Relaxed structures from a DFT study of Be on Si's site at the Frank partial of interstitial type in Si (Fd-3m)

They can include metastable forms and reference structures, such as a clean host or a free molecule. Learned potentials proposed many of the starting structures, and made any amorphous part.

The defect in the dipole's cell (BeSi623, charge -2), relaxed in r2SCAN:
624
Lattice="20.0514 -20.3168 -0.0005 20.2121 20.3168 -0.0013 0 0 15.3992" pbc="T T T"
Si 25.347 -12.398 0.016
Si 18.635 -9.757 0.018
Si 14.101 -9.145 0.006
Si 20.887 -9.012 0.035
Si 14.137 -6.754 0.043
Si 25.571 6.774 0.038
Si 18.81 9.019 0.035
Si 25.6 9.167 0.001
Si 21.06 9.767 0.014
Si 14.337 12.398 0.02
Si 25.367 -10.056 0.05
Si 27.653 -9.531 0.091
Si 27.657 -7.152 0.101
Si 20.921 -6.661 0.071
Si 29.922 -6.578 0.106
Si 23.201 -5.975 0.088
Si 16.37 -5.886 0.064
Si 23.259 -3.6 0.122
Si 16.394 -3.508 0.113
Si 25.543 -2.888 0.148
Si 11.812 -2.8 0.118
Si 18.673 -2.733 0.12
Si 21.051 2.745 0.118
Si 27.869 2.798 0.087
Si 23.327 3.52 0.106
Si 16.461 3.606 0.132
Si 23.341 5.901 0.059
Si 16.503 5.981 0.093
Si 9.775 6.558 0.125
Si 18.784 6.668 0.072
Si 12.041 7.139 0.111
Si 12.039 9.52 0.093
Si 14.324 10.054 0.054
Si 29.929 -4.194 0.161
Si 25.503 -0.464 0.202
Si 18.732 -0.363 0.185
Si 21.011 0.374 0.181
Si 14.174 2.899 0.162
Si 9.755 4.162 0.172
Si 14.187 0.481 0.276
Si 11.926 -0.29 0.424
Si 27.73 0.307 0.447
Si 8.296 -1.339 1.473
Si 31.166 1.281 1.543
Si 6.008 -1.138 1.601
Si 33.608 -1.122 1.739
Si 5.945 1.124 1.657
Si 33.499 1.135 1.686
Si 3.833 1.952 1.744
Si 37.778 1.98 1.747
Si 22.073 18.346 1.737
Si 19.718 -19.148 1.76
Si 17.536 -15.992 1.845
Si 6.404 -4.771 1.841
Si 8.521 -3.633 1.841
Si 35.747 -1.935 1.783
Si 31.131 3.623 1.84
Si 33.256 4.778 1.846
Si 22.136 16.003 1.837
Si 19.923 19.157 1.762
Si 24.107 -16.064 1.871
Si 19.734 -15.203 1.86
Si 26.435 -13.256 1.94
Si 13.044 -13.204 1.873
Si 19.736 -12.87 1.9
Si 15.231 -12.224 1.892
Si 21.975 -12.144 1.918
Si 15.255 -9.862 1.927
Si 10.802 -9.557 1.893
Si 17.488 -9.012 1.945
Si 10.873 -7.185 1.887
Si 33.321 -4.734 1.897
Si 35.613 -4.246 1.875
Si 6.353 4.736 1.897
Si 28.829 7.216 1.885
Si 22.212 9.026 1.941
Si 28.899 9.586 1.89
Si 24.443 9.88 1.922
Si 17.712 12.153 1.918
Si 24.453 12.24 1.886
Si 19.948 12.881 1.897
Si 26.638 13.218 1.866
Si 13.246 13.255 1.944
Si 19.939 15.214 1.857
Si 28.738 -10.447 2.021
Si 22.006 -9.808 1.956
Si 24.284 -9.181 1.977
Si 30.996 -7.503 2.027
Si 24.321 -6.816 2.005
Si 17.519 -6.648 1.984
Si 26.603 -6.195 2.023
Si 12.982 -6.008 1.97
Si 19.784 -5.879 2
Si 26.703 -3.788 2.04
Si 12.984 -3.579 2.033
Si 19.828 -3.515 2.039
Si 15.24 -2.723 2.045
Si 24.492 2.734 2.037
Si 19.897 3.527 2.038
Si 26.743 3.597 2.018
Si 19.929 5.891 1.999
Si 26.729 6.028 1.965
Si 13.111 6.207 2.04
Si 22.192 6.663 1.98
Si 15.392 6.826 2.015
Si 8.689 7.492 2.035
Si 15.415 9.189 1.981
Si 17.692 9.817 1.957
Si 10.954 10.437 2.021
Si 28.984 -3.065 2.071
Si 22.12 -2.792 2.051
Si 22.167 -0.418 2.114
Si 24.448 0.338 2.141
Si 17.589 0.427 2.116
Si 17.609 2.802 2.059
Si 10.793 3.155 2.133
Si 13.073 3.801 2.077
Be 28.768 -0.755 2.185
Si 15.321 -0.331 2.173
Si 10.88 0.719 2.425
Si 8.825 -0.067 3.335
Si 5.028 -1.931 3.548
Si 30.64 0.093 3.516
Si 7.147 1.595 3.577
Si 34.597 1.944 3.567
Si 20.738 -18.344 3.687
Si 32.386 -1.589 3.667
Si 2.871 -1.162 3.652
Si 36.811 -1.142 3.677
Si 2.827 1.152 3.668
Si 36.76 1.173 3.654
Si 18.902 18.355 3.687
Si 20.814 -16.001 3.779
Si 23.034 -15.265 3.798
Si 16.436 -15.222 3.773
Si 23.067 -12.951 3.84
Si 16.405 -12.897 3.812
Si 18.624 -12.094 3.828
Si 11.952 -10.211 3.819
Si 9.722 -6.533 3.802
Si 5.195 -4.22 3.756
Si 9.748 -4.147 3.79
Si 32.237 -3.897 3.832
Si 7.439 3.88 3.818
Si 29.963 4.207 3.796
Si 34.473 4.239 3.759
Si 29.987 6.582 3.804
Si 32.104 7.747 3.802
Si 25.6 9.168 3.85
Si 27.753 10.245 3.815
Si 21.065 12.109 3.825
Si 27.81 12.608 3.796
Si 23.281 12.914 3.807
Si 16.617 12.957 3.84
Si 23.237 15.238 3.767
Si 16.641 15.272 3.799
Si 18.857 16.01 3.777
Si 25.348 -12.396 3.866
Si 25.368 -10.053 3.9
Si 18.64 -9.75 3.866
Si 27.654 -9.526 3.941
Si 14.104 -9.141 3.854
Si 20.894 -9.005 3.884
Si 27.654 -7.145 3.949
Si 14.138 -6.751 3.891
Si 20.934 -6.651 3.919
Si 23.219 -5.965 3.933
Si 16.372 -5.884 3.912
Si 23.333 3.521 3.949
Si 23.344 5.902 3.907
Si 16.503 5.982 3.942
Si 18.784 6.668 3.92
Si 25.574 6.776 3.885
Si 18.809 9.02 3.884
Si 12.039 9.521 3.944
Si 21.06 9.767 3.863
Si 14.324 10.054 3.904
Si 14.337 12.398 3.868
Si 29.915 -6.56 3.964
Si 29.92 -4.167 3.967
Si 23.287 -3.585 3.964
Si 16.397 -3.506 3.962
Si 25.597 -2.899 3.967
Si 11.812 -2.8 3.967
Si 18.676 -2.732 3.967
Si 25.736 -0.483 4.015
Si 18.737 -0.362 4.031
Si 21.019 0.373 4.023
Si 21.057 2.745 3.964
Si 14.173 2.899 4.011
Si 27.936 2.858 3.966
Si 16.461 3.607 3.981
Si 9.754 4.162 4.022
Si 9.775 6.558 3.975
Si 12.041 7.14 3.962
Si 14.186 0.481 4.125
Si 28.119 0.373 4.221
Si 11.924 -0.289 4.274
Si 8.295 -1.338 5.324
Si 31.4 1.397 5.389
Si 6.006 -1.138 5.45
Si 33.69 -1.117 5.535
Si 5.942 1.124 5.506
Si 33.678 1.147 5.493
Si 19.718 -19.146 5.606
Si 35.808 -1.947 5.598
Si 3.83 1.953 5.593
Si 37.779 1.983 5.589
Si 22.072 18.348 5.586
Si 19.921 19.158 5.606
Si 24.106 -16.064 5.72
Si 17.535 -15.99 5.692
Si 19.735 -15.202 5.708
Si 13.06 -13.184 5.725
Si 19.737 -12.869 5.748
Si 15.244 -12.214 5.742
Si 10.804 -9.555 5.742
Si 10.873 -7.184 5.737
Si 6.403 -4.771 5.69
Si 35.623 -4.251 5.724
Si 8.52 -3.633 5.691
Si 31.175 3.691 5.708
Si 6.353 4.737 5.747
Si 33.292 4.806 5.702
Si 28.832 7.222 5.739
Si 28.9 9.592 5.741
Si 24.452 12.24 5.735
Si 19.948 12.881 5.746
Si 26.637 13.218 5.716
Si 19.94 15.214 5.705
Si 22.136 16.005 5.686
Si 26.435 -13.255 5.79
Si 21.976 -12.144 5.768
Si 15.261 -9.855 5.776
Si 22.005 -9.808 5.806
Si 24.283 -9.183 5.827
Si 17.493 -9.007 5.795
Si 17.523 -6.644 5.832
Si 12.982 -6.009 5.819
Si 19.789 -5.876 5.847
Si 33.33 -4.739 5.757
Si 19.928 5.892 5.847
Si 26.732 6.04 5.816
Si 22.191 6.663 5.826
Si 22.212 9.027 5.79
Si 15.415 9.189 5.83
Si 17.692 9.817 5.806
Si 24.442 9.88 5.77
Si 17.712 12.154 5.767
Si 13.251 13.252 5.796
Si 28.738 -10.444 5.871
Si 30.998 -7.496 5.875
Si 24.315 -6.818 5.859
Si 26.597 -6.204 5.88
Si 26.649 -3.795 5.91
Si 12.983 -3.579 5.882
Si 19.837 -3.511 5.882
Si 22.133 -2.79 5.89
Si 15.241 -2.723 5.893
Si 22.214 -0.418 5.922
Si 24.526 0.339 5.934
Si 24.502 2.737 5.871
Si 17.61 2.801 5.906
Si 19.899 3.528 5.883
Si 26.742 3.608 5.875
Si 13.072 3.801 5.926
Si 13.11 6.207 5.89
Si 15.392 6.826 5.864
Si 8.69 7.494 5.885
Si 10.954 10.441 5.872
Si 28.927 -3.152 5.955
Si 15.322 -0.332 6.02
Si 17.59 0.426 5.96
Si 10.791 3.155 5.982
Si 28.854 -0.708 6.298
Si 10.876 0.719 6.276
Si 8.82 -0.066 7.187
Si 30.878 0.085 7.237
Si 5.027 -1.93 7.398
Si 7.14 1.594 7.429
Si 34.642 1.95 7.438
Si 20.737 -18.344 7.537
Si 32.541 -1.583 7.481
Si 2.869 -1.162 7.501
Si 36.816 -1.143 7.523
Si 2.826 1.152 7.517
Si 36.792 1.173 7.515
Si 18.906 18.355 7.536
Si 20.813 -16.001 7.629
Si 23.033 -15.266 7.648
Si 16.448 -15.219 7.626
Si 5.195 -4.219 7.606
Si 9.746 -4.147 7.639
Si 34.49 4.243 7.618
Si 27.808 12.61 7.646
Si 23.237 15.239 7.616
Si 18.862 16.01 7.628
Si 23.067 -12.951 7.69
Si 16.41 -12.895 7.664
Si 25.349 -12.395 7.716
Si 18.627 -12.094 7.678
Si 11.95 -10.214 7.669
Si 18.639 -9.752 7.716
Si 14.104 -9.143 7.704
Si 20.891 -9.008 7.734
Si 14.138 -6.751 7.74
Si 9.721 -6.533 7.652
Si 32.25 -3.874 7.677
Si 7.438 3.879 7.669
Si 29.945 4.186 7.651
Si 29.977 6.57 7.658
Si 25.571 6.778 7.735
Si 32.101 7.741 7.653
Si 18.81 9.02 7.733
Si 25.597 9.17 7.7
Si 21.06 9.767 7.711
Si 27.751 10.246 7.666
Si 21.065 12.109 7.674
Si 14.339 12.395 7.72
Si 23.28 12.916 7.656
Si 16.619 12.956 7.691
Si 16.646 15.271 7.651
Si 25.369 -10.052 7.75
Si 27.655 -9.524 7.792
Si 27.657 -7.142 7.805
Si 20.925 -6.657 7.77
Si 29.921 -6.56 7.817
Si 23.205 -5.973 7.787
Si 16.373 -5.885 7.761
Si 23.259 -3.597 7.821
Si 16.398 -3.506 7.808
Si 25.545 -2.892 7.842
Si 11.811 -2.801 7.817
Si 18.679 -2.732 7.811
Si 21.039 0.373 7.846
Si 21.055 2.745 7.808
Si 27.896 2.824 7.815
Si 23.332 3.516 7.792
Si 16.461 3.606 7.828
Si 23.342 5.899 7.752
Si 16.503 5.981 7.791
Si 9.774 6.558 7.825
Si 18.783 6.668 7.768
Si 12.04 7.14 7.812
Si 12.039 9.522 7.793
Si 14.325 10.052 7.754
Si 29.938 -4.162 7.859
Si 25.545 -0.47 7.946
Si 18.75 -0.361 7.863
Si 14.173 2.897 7.859
Si 9.754 4.162 7.872
Si 14.185 0.479 7.971
Si 11.923 -0.291 8.122
Si 27.792 0.31 8.125
Si 8.289 -1.338 9.175
Si 31.389 1.361 9.212
Si 6 -1.138 9.304
Si 33.671 1.154 9.343
Si 33.737 -1.108 9.406
Si 5.935 1.124 9.36
Si 3.82 1.951 9.449
Si 22.073 18.347 9.437
Si 19.729 -19.147 9.463
Si 17.541 -15.99 9.546
Si 6.402 -4.769 9.541
Si 8.519 -3.632 9.541
Si 35.841 -1.946 9.461
Si 37.795 1.983 9.453
Si 31.171 3.66 9.55
Si 22.138 16.004 9.537
Si 19.922 19.157 9.459
Si 24.104 -16.066 9.571
Si 19.738 -15.203 9.56
Si 26.434 -13.255 9.64
Si 13.056 -13.192 9.575
Si 19.738 -12.87 9.6
Si 15.242 -12.219 9.593
Si 21.976 -12.146 9.618
Si 15.258 -9.859 9.627
Si 10.802 -9.559 9.594
Si 17.489 -9.011 9.645
Si 10.872 -7.187 9.587
Si 33.332 -4.735 9.602
Si 35.627 -4.248 9.574
Si 6.351 4.736 9.597
Si 33.285 4.796 9.55
Si 28.826 7.216 9.591
Si 22.211 9.026 9.638
Si 28.896 9.588 9.592
Si 24.44 9.883 9.621
Si 17.714 12.152 9.618
Si 24.45 12.243 9.585
Si 19.95 12.88 9.596
Si 26.636 13.22 9.567
Si 13.254 13.255 9.644
Si 19.943 15.213 9.556
Si 28.739 -10.445 9.721
Si 22.003 -9.81 9.656
Si 24.28 -9.186 9.678
Si 31.001 -7.496 9.729
Si 24.308 -6.823 9.709
Si 17.517 -6.648 9.683
Si 26.589 -6.207 9.732
Si 12.982 -6.011 9.669
Si 19.781 -5.88 9.698
Si 12.984 -3.581 9.731
Si 19.821 -3.517 9.736
Si 22.109 -2.791 9.748
Si 15.241 -2.725 9.741
Si 24.471 2.739 9.732
Si 19.896 3.526 9.73
Si 26.723 3.601 9.727
Si 19.927 5.891 9.694
Si 26.72 6.034 9.665
Si 13.111 6.205 9.739
Si 22.19 6.662 9.673
Si 15.393 6.824 9.714
Si 8.689 7.493 9.735
Si 15.417 9.187 9.68
Si 17.694 9.816 9.656
Si 10.955 10.441 9.721
Si 26.628 -3.799 9.764
Si 28.905 -3.154 9.821
Si 22.136 -0.415 9.799
Si 24.396 0.344 9.837
Si 17.593 0.425 9.798
Si 17.608 2.8 9.753
Si 10.793 3.154 9.831
Si 13.074 3.799 9.775
Si 15.323 -0.333 9.863
Si 28.81 -0.716 10.122
Si 10.88 0.718 10.124
Si 8.824 -0.066 11.034
Si 30.845 0.075 11.061
Si 5.019 -1.929 11.252
Si 32.522 -1.585 11.314
Si 7.145 1.594 11.275
Si 34.633 1.949 11.292
Si 20.725 -18.347 11.404
Si 2.859 -1.163 11.359
Si 36.831 -1.14 11.388
Si 2.816 1.152 11.377
Si 36.785 1.174 11.369
Si 18.916 18.355 11.396
Si 20.812 -16.003 11.483
Si 23.032 -15.267 11.5
Si 16.443 -15.221 11.477
Si 23.065 -12.953 11.541
Si 16.408 -12.898 11.515
Si 18.624 -12.096 11.529
Si 11.947 -10.22 11.521
Si 9.722 -6.533 11.503
Si 5.194 -4.219 11.457
Si 9.747 -4.146 11.489
Si 32.246 -3.877 11.522
Si 7.439 3.879 11.518
Si 29.941 4.17 11.494
Si 34.484 4.242 11.469
Si 29.975 6.558 11.505
Si 32.097 7.734 11.502
Si 25.596 9.172 11.548
Si 27.751 10.247 11.518
Si 21.064 12.108 11.525
Si 27.808 12.61 11.496
Si 23.28 12.915 11.508
Si 16.621 12.955 11.541
Si 23.236 15.239 11.469
Si 16.648 15.27 11.501
Si 18.863 16.01 11.478
Si 25.348 -12.397 11.566
Si 25.367 -10.054 11.601
Si 18.636 -9.754 11.567
Si 27.654 -9.526 11.642
Si 14.102 -9.147 11.555
Si 20.887 -9.011 11.584
Si 14.135 -6.755 11.592
Si 20.919 -6.66 11.62
Si 23.199 -5.976 11.637
Si 16.368 -5.888 11.612
Si 23.313 3.526 11.648
Si 23.335 5.905 11.604
Si 16.504 5.979 11.641
Si 18.785 6.666 11.619
Si 25.565 6.781 11.584
Si 18.81 9.019 11.584
Si 12.041 9.518 11.641
Si 21.061 9.765 11.563
Si 14.326 10.052 11.602
Si 14.342 12.395 11.568
Si 27.654 -7.145 11.655
Si 29.918 -6.561 11.668
Si 29.932 -4.163 11.716
Si 23.246 -3.601 11.672
Si 16.392 -3.509 11.661
Si 25.53 -2.895 11.696
Si 11.813 -2.801 11.666
Si 18.668 -2.735 11.666
Si 18.715 -0.364 11.723
Si 20.984 0.375 11.713
Si 21.04 2.747 11.661
Si 27.883 2.814 11.663
Si 14.175 2.897 11.709
Si 16.463 3.604 11.679
Si 9.754 4.161 11.721
Si 9.775 6.557 11.674
Si 12.042 7.138 11.66
Si 25.511 -0.474 11.793
Si 14.191 0.479 11.821
Si 11.928 -0.29 11.971
Si 27.764 0.292 11.966
Si 8.295 -1.338 13.022
Si 31.353 1.349 13.054
Si 6.006 -1.138 13.15
Si 5.944 1.124 13.207
Si 33.638 1.15 13.187
Si 19.698 -19.147 13.329
Si 35.819 -1.944 13.31
Si 33.709 -1.112 13.252
Si 3.832 1.952 13.295
Si 37.752 1.977 13.326
Si 22.062 18.348 13.298
Si 19.908 19.157 13.328
Si 24.106 -16.065 13.421
Si 17.532 -15.994 13.399
Si 19.732 -15.206 13.411
Si 13.052 -13.198 13.425
Si 15.237 -12.222 13.443
Si 10.801 -9.559 13.444
Si 10.873 -7.187 13.438
Si 6.402 -4.77 13.39
Si 33.332 -4.739 13.446
Si 35.625 -4.248 13.421
Si 8.52 -3.633 13.391
Si 31.16 3.651 13.399
Si 6.353 4.736 13.447
Si 33.275 4.79 13.401
Si 28.825 7.211 13.439
Si 28.898 9.584 13.441
Si 24.452 12.24 13.436
Si 19.948 12.881 13.448
Si 26.637 13.219 13.417
Si 19.94 15.214 13.409
Si 22.135 16.005 13.389
Si 26.435 -13.256 13.49
Si 19.733 -12.873 13.451
Si 21.972 -12.149 13.468
Si 15.255 -9.861 13.477
Si 22 -9.813 13.506
Si 24.277 -9.189 13.527
Si 17.487 -9.013 13.495
Si 17.515 -6.65 13.534
Si 12.982 -6.01 13.521
Si 19.779 -5.882 13.549
Si 19.927 5.891 13.549
Si 26.716 6.034 13.509
Si 22.19 6.663 13.53
Si 22.211 9.026 13.491
Si 15.416 9.188 13.53
Si 17.693 9.817 13.507
Si 24.442 9.88 13.473
Si 17.712 12.154 13.47
Si 13.253 13.252 13.49
Si 28.739 -10.448 13.57
Si 31.003 -7.508 13.573
Si 24.305 -6.826 13.559
Si 26.586 -6.211 13.582
Si 26.623 -3.805 13.612
Si 12.983 -3.58 13.583
Si 19.819 -3.519 13.588
Si 22.106 -2.793 13.602
Si 15.24 -2.724 13.594
Si 22.115 -0.417 13.643
Si 24.462 2.739 13.576
Si 17.607 2.801 13.608
Si 19.895 3.527 13.588
Si 26.711 3.608 13.57
Si 13.074 3.799 13.625
Si 13.111 6.206 13.589
Si 15.394 6.825 13.564
Si 8.69 7.491 13.584
Si 10.956 10.434 13.567
Si 28.898 -3.158 13.676
Si 15.321 -0.331 13.722
Si 24.365 0.344 13.677
Si 17.587 0.426 13.665
Si 10.793 3.154 13.681
Si 28.755 -0.719 13.977
Si 10.882 0.718 13.974
Si 8.826 -0.068 14.884
Si 30.795 0.05 14.895
Si 5.03 -1.931 15.098
Si 7.148 1.594 15.126
Si 20.74 -18.345 15.242
Si 32.487 -1.595 15.159
Si 2.873 -1.162 15.204
Si 2.828 1.151 15.22
Si 36.714 1.171 15.242
Si 34.535 1.926 15.18
Si 20.813 -16.002 15.331
Si 23.033 -15.266 15.349
Si 16.432 -15.229 15.328
Si 5.195 -4.22 15.307
Si 9.748 -4.147 15.339
Si 36.778 -1.144 15.257
Si 29.92 4.165 15.335
Si 34.47 4.228 15.321
Si 32.093 7.735 15.35
Si 27.81 12.608 15.345
Si 23.237 15.238 15.318
Si 18.856 16.012 15.33
Si 18.878 18.358 15.257
Si 23.066 -12.952 15.39
Si 16.4 -12.903 15.365
Si 18.619 -12.1 15.379
Si 11.948 -10.219 15.37
Si 9.722 -6.533 15.352
Si 32.236 -3.891 15.361
Si 7.44 3.879 15.368
Si 29.975 6.552 15.353
Si 27.753 10.245 15.366
Si 21.065 12.109 15.375
Si 23.281 12.914 15.357
Si 16.616 12.959 15.393
Si 16.641 15.274 15.353
